Relaxed structures from a DFT study of cyclo[CCHCHCHCHCH] adsorbed on Si-terminated tetragonal WSi2(112) precovered with 14.5 Si per nm²

They can include metastable forms and reference structures, such as a clean host or a free molecule. Learned potentials proposed many of the starting structures, and made any amorphous part.

A slab (C6H5Si78W24), relaxed in rev-vdW-DF2 with the first 48 atoms held:
113
Lattice="12.8777 0 0 -3.2607 9.6582 0 0 0 30" pbc="T T F"
Si 3.079 3.092 6
Si 9.518 3.092 6
Si -0.154 6.311 6
Si 6.285 6.311 6
Si 3.051 9.531 6
Si 9.49 9.531 6
Si 5.51 2.3 6.67
Si 11.949 2.3 6.67
Si 2.276 5.519 6.67
Si 8.715 5.519 6.67
Si -0.957 8.739 6.67
Si 5.482 8.739 6.67
W 1.479 1.485 7.321
W 7.918 1.485 7.321
W 4.685 4.705 7.321
W 11.124 4.705 7.321
W 1.451 7.924 7.321
W 7.89 7.924 7.321
Si 3.887 0.671 7.973
Si 10.326 0.671 7.973
Si 0.654 3.89 7.973
Si 7.093 3.89 7.973
Si 3.86 7.109 7.973
Si 10.299 7.109 7.973
Si 3.085 3.098 8.643
Si 9.524 3.098 8.643
Si -0.148 6.317 8.643
Si 6.29 6.317 8.643
Si 3.057 9.537 8.643
Si 9.496 9.537 8.643
W 5.493 2.283 9.294
W 11.932 2.283 9.294
W 2.26 5.503 9.294
W 8.699 5.503 9.294
W -0.973 8.722 9.294
W 5.465 8.722 9.294
Si 1.462 1.468 9.946
Si 7.901 1.468 9.946
Si 4.668 4.688 9.946
Si 11.107 4.688 9.946
Si 1.435 7.907 9.946
Si 7.874 7.907 9.946
Si 3.893 0.676 10.616
Si 10.332 0.676 10.616
Si 0.66 3.896 10.616
Si 7.099 3.896 10.616
Si 3.866 7.115 10.616
Si 10.304 7.115 10.616
W 9.486 9.534 11.24
W 3.086 3.091 11.328
W 9.515 3.084 11.261
W -0.163 6.326 11.287
W 6.284 6.314 11.334
W 3.041 9.514 11.307
Si 5.504 2.253 11.893
Si 11.921 2.288 11.9
Si 2.264 5.5 11.924
Si 8.713 5.504 11.888
Si -1.03 8.743 11.934
Si 5.47 8.711 11.918
Si 1.442 1.472 12.58
Si 4.691 4.709 12.628
Si 11.099 4.687 12.649
Si 7.949 8.001 12.559
Si 7.928 1.457 12.674
Si 1.426 7.932 12.674
W 10.355 0.7 13.233
W 0.647 3.93 13.207
W 7.135 3.861 13.188
W 3.86 0.697 13.271
W 3.847 7.115 13.314
W 10.305 7.097 13.268
Si 9.562 3.117 13.848
Si -0.227 6.278 13.826
Si 6.335 6.225 13.932
Si 3.013 9.504 13.926
Si 2.954 3.053 13.971
Si -0.501 1.863 14.395
Si 5.433 2.548 14.479
Si 8.701 5.496 14.482
Si 5.378 9.06 14.489
Si 2.003 5.84 14.589
Si -0.983 8.668 14.558
Si 8.782 8.71 14.797
Si 2.693 1.277 15.633
Si -0.547 4.077 15.625
Si 4.792 5.978 15.7
Si 9.666 1.453 15.797
Si 7.763 3.256 15.783
Si 10.812 6.02 15.826
Si 4.916 0.387 15.974
Si 3.835 3.814 16.144
Si 7.19 7.216 16.05
Si 3.491 7.909 16.067
Si 0.41 0.623 16.157
Si 1.584 4.562 16.734
Si -0.621 7.75 16.742
Si 5.688 2.462 16.947
Si 8.623 5.353 16.902
Si 5.554 8.945 16.89
Si 11.665 2.211 17.025
Si 1.552 6.844 16.951
H 9.679 7.733 18.246
C -1.203 8.584 18.333
H 0.674 9.597 18.748
C -2.526 8.409 18.782
C -0.363 9.444 19.064
C -3 9.086 19.907
C 2.423 0.469 20.183
H 8.846 8.94 20.231
C 1.102 0.297 20.602
H 3.087 1.143 20.727
H 0.729 0.839 21.473

A slab (C6H5Si78W24), relaxed in rev-vdW-DF2 with the first 48 atoms held:
113
Lattice="12.8777 0 0 -3.2607 9.6582 0 0 0 30" pbc="T T F"
Si 3.079 3.092 6
Si 9.518 3.092 6
Si -0.154 6.311 6
Si 6.285 6.311 6
Si 3.051 9.531 6
Si 9.49 9.531 6
Si 5.51 2.3 6.67
Si 11.949 2.3 6.67
Si 2.276 5.519 6.67
Si 8.715 5.519 6.67
Si -0.957 8.739 6.67
Si 5.482 8.739 6.67
W 1.479 1.485 7.321
W 7.918 1.485 7.321
W 4.685 4.705 7.321
W 11.124 4.705 7.321
W 1.451 7.924 7.321
W 7.89 7.924 7.321
Si 3.887 0.671 7.973
Si 10.326 0.671 7.973
Si 0.654 3.89 7.973
Si 7.093 3.89 7.973
Si 3.86 7.109 7.973
Si 10.299 7.109 7.973
Si 3.085 3.098 8.643
Si 9.524 3.098 8.643
Si -0.148 6.317 8.643
Si 6.29 6.317 8.643
Si 3.057 9.537 8.643
Si 9.496 9.537 8.643
W 5.493 2.283 9.294
W 11.932 2.283 9.294
W 2.26 5.503 9.294
W 8.699 5.503 9.294
W -0.973 8.722 9.294
W 5.465 8.722 9.294
Si 1.462 1.468 9.946
Si 7.901 1.468 9.946
Si 4.668 4.688 9.946
Si 11.107 4.688 9.946
Si 1.435 7.907 9.946
Si 7.874 7.907 9.946
Si 3.893 0.676 10.616
Si 10.332 0.676 10.616
Si 0.66 3.896 10.616
Si 7.099 3.896 10.616
Si 3.866 7.115 10.616
Si 10.304 7.115 10.616
W 9.486 9.534 11.24
W 3.087 3.091 11.328
W 9.515 3.084 11.261
W -0.162 6.326 11.287
W 6.284 6.314 11.334
W 3.041 9.514 11.307
Si 5.504 2.253 11.893
Si 11.921 2.288 11.9
Si 2.264 5.5 11.924
Si 8.713 5.504 11.888
Si -1.03 8.743 11.934
Si 5.47 8.711 11.918
Si 1.442 1.471 12.58
Si 4.691 4.708 12.627
Si 11.099 4.687 12.649
Si 7.949 8.001 12.56
Si 7.928 1.457 12.674
Si 1.426 7.932 12.674
W 10.355 0.7 13.233
W 0.647 3.93 13.207
W 7.135 3.861 13.188
W 3.86 0.697 13.271
W 3.847 7.114 13.314
W 10.305 7.097 13.268
Si 9.562 3.117 13.848
Si -0.226 6.278 13.827
Si 6.335 6.225 13.932
Si 3.013 9.504 13.926
Si 2.954 3.053 13.971
Si -0.501 1.863 14.396
Si 5.433 2.549 14.479
Si 8.702 5.496 14.482
Si 5.379 9.06 14.489
Si 2.004 5.838 14.589
Si -0.981 8.668 14.557
Si 8.783 8.71 14.797
Si 2.693 1.276 15.634
Si -0.546 4.078 15.625
Si 4.793 5.978 15.7
Si 9.666 1.453 15.797
Si 7.763 3.256 15.784
Si 10.812 6.021 15.826
Si 4.917 0.387 15.973
Si 7.19 7.217 16.05
Si 3.835 3.814 16.144
Si 3.492 7.909 16.067
Si 0.41 0.623 16.159
Si 1.584 4.56 16.736
Si -0.619 7.75 16.741
Si 5.689 2.463 16.947
Si 8.623 5.354 16.903
Si 1.553 6.842 16.949
Si 5.554 8.946 16.89
Si 11.665 2.212 17.025
H 9.682 7.755 18.25
C -1.191 8.582 18.336
C -2.514 8.42 18.788
H 0.7 9.569 18.751
C -0.338 9.427 19.07
C -2.975 9.095 19.919
C 2.461 0.45 20.195
H 8.87 8.959 20.247
C 1.139 0.29 20.618
H 3.136 1.112 20.742
H 0.777 0.83 21.494

A slab (C6H5Si78W24), relaxed in rev-vdW-DF2 with the first 48 atoms held:
113
Lattice="12.8777 0 0 -3.2607 9.6582 0 0 0 30" pbc="T T F"
Si 3.079 3.092 6
Si 9.518 3.092 6
Si -0.154 6.311 6
Si 6.285 6.311 6
Si 3.051 9.531 6
Si 9.49 9.531 6
Si 5.51 2.3 6.67
Si 11.949 2.3 6.67
Si 2.276 5.519 6.67
Si 8.715 5.519 6.67
Si -0.957 8.739 6.67
Si 5.482 8.739 6.67
W 1.479 1.485 7.321
W 7.918 1.485 7.321
W 4.685 4.705 7.321
W 11.124 4.705 7.321
W 1.451 7.924 7.321
W 7.89 7.924 7.321
Si 3.887 0.671 7.973
Si 10.326 0.671 7.973
Si 0.654 3.89 7.973
Si 7.093 3.89 7.973
Si 3.86 7.109 7.973
Si 10.299 7.109 7.973
Si 3.085 3.098 8.643
Si 9.524 3.098 8.643
Si -0.148 6.317 8.643
Si 6.29 6.317 8.643
Si 3.057 9.537 8.643
Si 9.496 9.537 8.643
W 5.493 2.283 9.294
W 11.932 2.283 9.294
W 2.26 5.503 9.294
W 8.699 5.503 9.294
W -0.973 8.722 9.294
W 5.465 8.722 9.294
Si 1.462 1.468 9.946
Si 7.901 1.468 9.946
Si 4.668 4.688 9.946
Si 11.107 4.688 9.946
Si 1.435 7.907 9.946
Si 7.874 7.907 9.946
Si 3.893 0.676 10.616
Si 10.332 0.676 10.616
Si 0.66 3.896 10.616
Si 7.099 3.896 10.616
Si 3.866 7.115 10.616
Si 10.304 7.115 10.616
W 9.489 9.536 11.234
W 3.085 3.097 11.31
W 9.511 3.076 11.257
W -0.151 6.333 11.328
W 6.28 6.316 11.333
W 3.042 9.508 11.322
Si 5.504 2.256 11.894
Si 11.917 2.278 11.905
Si 2.257 5.509 11.921
Si 8.719 5.492 11.885
Si -1.017 8.738 11.931
Si 5.468 8.708 11.92
Si 7.953 7.995 12.546
Si 1.443 1.486 12.569
Si 4.694 4.701 12.622
Si 11.102 4.671 12.648
Si 7.925 1.458 12.686
Si 1.435 7.947 12.689
W 10.365 0.694 13.233
W 0.652 3.917 13.193
W 7.136 3.866 13.194
W 10.296 7.087 13.24
W 3.853 0.733 13.264
W 3.847 7.101 13.363
Si 9.569 3.116 13.844
Si 6.339 6.24 13.922
Si -0.203 6.256 13.914
Si 2.984 3.096 13.955
Si 2.99 9.503 13.96
Si -0.496 1.858 14.445
Si 5.431 2.57 14.495
Si 8.681 5.523 14.471
Si -1.192 8.875 14.46
Si 5.375 9.075 14.49
Si 2.22 5.506 14.563
Si 8.796 8.712 14.768
Si 2.719 1.375 15.676
Si -0.41 4.093 15.662
Si 10.837 5.918 15.748
Si 9.698 1.458 15.787
Si 7.784 3.272 15.79
Si 4.915 5.934 15.767
Si 4.887 0.381 15.992
Si 3.596 7.828 16.041
Si 7.225 7.239 16.052
Si -0.243 7.471 16.059
Si 0.483 0.556 16.208
Si 3.832 3.819 16.26
Si 1.693 4.848 16.813
Si 8.665 5.383 16.899
Si 5.586 8.95 16.888
Si 11.724 2.21 16.995
Si 5.709 2.442 16.951
Si 1.721 7.152 17.311
H -0.264 8.858 18.774
C 1.744 8.05 18.959
H 3.771 7.443 19.445
C 0.648 8.824 19.38
C 2.903 8.032 19.755
C 0.709 9.561 20.561
H 3.113 0.503 20.872
C 2.961 8.766 20.939
C 1.867 9.534 21.34
H 3.868 8.745 21.546
H 5.179 0.457 22.263

A slab (C6H5Si78W24), relaxed in rev-vdW-DF2 with the first 48 atoms held:
113
Lattice="12.8777 0 0 -3.2607 9.6582 0 0 0 30" pbc="T T F"
Si 3.079 3.092 6
Si 9.518 3.092 6
Si -0.154 6.311 6
Si 6.285 6.311 6
Si 3.051 9.531 6
Si 9.49 9.531 6
Si 5.51 2.3 6.67
Si 11.949 2.3 6.67
Si 2.276 5.519 6.67
Si 8.715 5.519 6.67
Si -0.957 8.739 6.67
Si 5.482 8.739 6.67
W 1.479 1.485 7.321
W 7.918 1.485 7.321
W 4.685 4.705 7.321
W 11.124 4.705 7.321
W 1.451 7.924 7.321
W 7.89 7.924 7.321
Si 3.887 0.671 7.973
Si 10.326 0.671 7.973
Si 0.654 3.89 7.973
Si 7.093 3.89 7.973
Si 3.86 7.109 7.973
Si 10.299 7.109 7.973
Si 3.085 3.098 8.643
Si 9.524 3.098 8.643
Si -0.148 6.317 8.643
Si 6.29 6.317 8.643
Si 3.057 9.537 8.643
Si 9.496 9.537 8.643
W 5.493 2.283 9.294
W 11.932 2.283 9.294
W 2.26 5.503 9.294
W 8.699 5.503 9.294
W -0.973 8.722 9.294
W 5.465 8.722 9.294
Si 1.462 1.468 9.946
Si 7.901 1.468 9.946
Si 4.668 4.688 9.946
Si 11.107 4.688 9.946
Si 1.435 7.907 9.946
Si 7.874 7.907 9.946
Si 3.893 0.676 10.616
Si 10.332 0.676 10.616
Si 0.66 3.896 10.616
Si 7.099 3.896 10.616
Si 3.866 7.115 10.616
Si 10.304 7.115 10.616
W 9.489 9.536 11.234
W 3.085 3.097 11.31
W 9.511 3.076 11.257
W -0.151 6.333 11.328
W 6.28 6.315 11.333
W 3.043 9.508 11.322
Si 5.504 2.256 11.894
Si 11.917 2.278 11.905
Si 2.257 5.508 11.921
Si 8.719 5.492 11.885
Si -1.017 8.738 11.931
Si 5.468 8.708 11.92
Si 7.954 7.995 12.547
Si 1.443 1.485 12.569
Si 4.694 4.701 12.622
Si 11.102 4.67 12.649
Si 7.925 1.458 12.686
Si 1.435 7.947 12.689
W 10.365 0.694 13.233
W 0.653 3.917 13.192
W 7.136 3.865 13.194
W 10.297 7.087 13.241
W 3.853 0.732 13.264
W 3.847 7.1 13.363
Si 9.57 3.115 13.844
Si 6.34 6.24 13.922
Si -0.202 6.255 13.915
Si 2.985 3.095 13.954
Si 2.989 9.502 13.96
Si -0.495 1.858 14.445
Si 5.432 2.567 14.495
Si 8.681 5.522 14.472
Si -1.189 8.872 14.462
Si 5.374 9.074 14.49
Si 2.22 5.505 14.562
Si 8.797 8.711 14.768
Si 2.72 1.376 15.676
Si -0.412 4.093 15.662
Si 10.838 5.921 15.749
Si 9.698 1.457 15.787
Si 7.784 3.271 15.79
Si 4.915 5.931 15.766
Si 4.885 0.376 15.993
Si 3.597 7.826 16.041
Si 7.225 7.238 16.051
Si -0.238 7.471 16.064
Si 0.484 0.556 16.207
Si 3.834 3.815 16.26
Si 1.694 4.843 16.81
Si 8.665 5.383 16.899
Si 5.586 8.948 16.888
Si 11.725 2.209 16.995
Si 5.71 2.438 16.951
Si 1.727 7.144 17.315
H -0.217 8.872 18.816
C 1.774 8.021 18.974
H 3.792 7.364 19.434
C 0.698 8.81 19.414
C 2.939 7.966 19.76
C 0.784 9.528 20.606
H 3.203 0.483 20.933
C 3.022 8.682 20.954
C 1.947 9.465 21.375
H 3.933 8.633 21.553
H 5.277 0.373 22.306

A slab (C6H5Si78W24), relaxed in rev-vdW-DF2 with the first 48 atoms held:
113
Lattice="12.8777 0 0 -3.2607 9.6582 0 0 0 30" pbc="T T F"
Si 3.079 3.092 6
Si 9.518 3.092 6
Si -0.154 6.311 6
Si 6.285 6.311 6
Si 3.051 9.531 6
Si 9.49 9.531 6
Si 5.51 2.3 6.67
Si 11.949 2.3 6.67
Si 2.276 5.519 6.67
Si 8.715 5.519 6.67
Si -0.957 8.739 6.67
Si 5.482 8.739 6.67
W 1.479 1.485 7.321
W 7.918 1.485 7.321
W 4.685 4.705 7.321
W 11.124 4.705 7.321
W 1.451 7.924 7.321
W 7.89 7.924 7.321
Si 3.887 0.671 7.973
Si 10.326 0.671 7.973
Si 0.654 3.89 7.973
Si 7.093 3.89 7.973
Si 3.86 7.109 7.973
Si 10.299 7.109 7.973
Si 3.085 3.098 8.643
Si 9.524 3.098 8.643
Si -0.148 6.317 8.643
Si 6.29 6.317 8.643
Si 3.057 9.537 8.643
Si 9.496 9.537 8.643
W 5.493 2.283 9.294
W 11.932 2.283 9.294
W 2.26 5.503 9.294
W 8.699 5.503 9.294
W -0.973 8.722 9.294
W 5.465 8.722 9.294
Si 1.462 1.468 9.946
Si 7.901 1.468 9.946
Si 4.668 4.688 9.946
Si 11.107 4.688 9.946
Si 1.435 7.907 9.946
Si 7.874 7.907 9.946
Si 3.893 0.676 10.616
Si 10.332 0.676 10.616
Si 0.66 3.896 10.616
Si 7.099 3.896 10.616
Si 3.866 7.115 10.616
Si 10.304 7.115 10.616
W 9.491 9.532 11.228
W 3.081 3.089 11.327
W 9.515 3.079 11.259
W -0.154 6.325 11.277
W 6.284 6.319 11.325
W 3.041 9.521 11.32
Si 5.507 2.26 11.906
Si 11.926 2.279 11.908
Si 2.258 5.504 11.913
Si 8.722 5.502 11.883
Si -1.025 8.747 11.932
Si 5.47 8.718 11.917
Si 1.439 1.463 12.62
Si 4.694 4.712 12.635
Si 11.107 4.677 12.649
Si 7.96 7.995 12.561
Si 7.92 1.462 12.703
Si 1.425 7.932 12.705
W 10.371 0.7 13.222
W 0.647 3.912 13.186
W 7.142 3.884 13.189
W 10.322 7.092 13.22
W 3.868 0.708 13.295
W 3.86 7.117 13.32
Si -0.19 6.268 13.83
Si 9.574 3.118 13.852
Si 6.368 6.257 13.916
Si 2.973 3.161 13.984
Si 3.014 9.534 13.961
Si -0.511 1.867 14.454
Si 5.398 2.645 14.493
Si 8.744 5.512 14.477
Si 2.119 5.662 14.538
Si -0.876 8.587 14.521
Si 5.403 9.047 14.484
Si 8.889 8.797 14.725
Si 2.642 1.39 15.607
Si -0.343 4.243 15.695
Si 4.876 5.944 15.704
Si 9.711 1.476 15.804
Si 7.781 3.286 15.794
Si -2.045 6.088 15.805
Si 4.773 0.426 16.028
Si 7.265 7.259 16.007
Si 3.601 7.849 16.038
Si 0.545 0.468 16.343
Si 3.72 3.907 16.307
Si 1.623 5.279 16.82
Si -1.03 8.088 16.844
Si 11.8 2.233 16.902
Si 5.653 2.491 16.916
Si 8.659 5.396 16.9
Si 5.626 8.95 16.885
Si 1.434 7.777 17.182
C 1.971 8.336 18.903
H 3.731 0.234 19.078
H 3.576 6.883 19.058
C 3.06 7.718 19.542
C 1.326 9.401 19.553
C 5.017 0.178 20.807
C 3.489 8.151 20.797
H 4.504 1.007 21.299
H 4.336 7.66 21.28
C 2.839 9.213 21.428
H 3.178 9.555 22.408

A slab (Si78W24), relaxed in rev-vdW-DF2 with the first 48 atoms held:
102
Lattice="12.8777 0 0 -3.2607 9.6582 0 0 0 30" pbc="T T F"
Si 3.079 3.092 6
Si 9.518 3.092 6
Si -0.154 6.311 6
Si 6.285 6.311 6
Si 3.051 9.531 6
Si 9.49 9.531 6
Si 5.51 2.3 6.67
Si 11.949 2.3 6.67
Si 2.276 5.519 6.67
Si 8.715 5.519 6.67
Si -0.957 8.739 6.67
Si 5.482 8.739 6.67
W 1.479 1.485 7.321
W 7.918 1.485 7.321
W 4.685 4.705 7.321
W 11.124 4.705 7.321
W 1.451 7.924 7.321
W 7.89 7.924 7.321
Si 3.887 0.671 7.973
Si 10.326 0.671 7.973
Si 0.654 3.89 7.973
Si 7.093 3.89 7.973
Si 3.86 7.109 7.973
Si 10.299 7.109 7.973
Si 3.085 3.098 8.643
Si 9.524 3.098 8.643
Si -0.148 6.317 8.643
Si 6.29 6.317 8.643
Si 3.057 9.537 8.643
Si 9.496 9.537 8.643
W 5.493 2.283 9.294
W 11.932 2.283 9.294
W 2.26 5.503 9.294
W 8.699 5.503 9.294
W -0.973 8.722 9.294
W 5.465 8.722 9.294
Si 1.462 1.468 9.946
Si 7.901 1.468 9.946
Si 4.668 4.688 9.946
Si 11.107 4.688 9.946
Si 1.435 7.907 9.946
Si 7.874 7.907 9.946
Si 3.893 0.676 10.616
Si 10.332 0.676 10.616
Si 0.66 3.896 10.616
Si 7.099 3.896 10.616
Si 3.866 7.115 10.616
Si 10.304 7.115 10.616
W 9.49 9.535 11.23
W 3.086 3.095 11.3
W 9.51 3.078 11.255
W -0.152 6.332 11.319
W 6.284 6.316 11.322
W 3.041 9.513 11.319
Si 5.501 2.256 11.9
Si 11.917 2.276 11.907
Si 2.263 5.505 11.914
Si 8.717 5.495 11.886
Si -1.016 8.741 11.945
Si 5.469 8.712 11.919
Si 1.447 1.491 12.572
Si 4.691 4.698 12.629
Si 7.953 7.998 12.55
Si 7.913 1.453 12.699
Si 11.099 4.668 12.653
Si 1.435 7.95 12.692
W 10.361 0.695 13.23
W 0.656 3.915 13.178
W 7.133 3.872 13.195
W 10.303 7.09 13.236
W 3.857 0.731 13.27
W 3.859 7.104 13.323
Si 9.562 3.112 13.845
Si 6.34 6.247 13.916
Si -0.195 6.254 13.888
Si 2.976 3.105 13.972
Si 2.965 9.497 14.005
Si -0.508 1.891 14.444
Si 5.418 2.576 14.499
Si 2.241 5.535 14.519
Si 8.695 5.52 14.469
Si -1.167 8.851 14.492
Si 5.36 9.066 14.483
Si 8.797 8.722 14.764
Si 2.717 1.377 15.681
Si -0.367 4.139 15.674
Si 4.873 5.977 15.739
Si 9.708 1.464 15.793
Si 7.786 3.282 15.796
Si 10.859 5.946 15.751
Si 7.226 7.243 16.038
Si 4.848 0.365 16.131
Si -0.15 7.453 16.071
Si 3.546 7.863 16.094
Si 0.48 0.576 16.179
Si 3.783 3.888 16.296
Si 1.693 5.099 16.788
Si 5.68 2.492 16.935
Si 8.677 5.401 16.891
Si 5.591 8.946 16.875
Si 11.746 2.239 16.982
Si 1.7 7.44 17.552
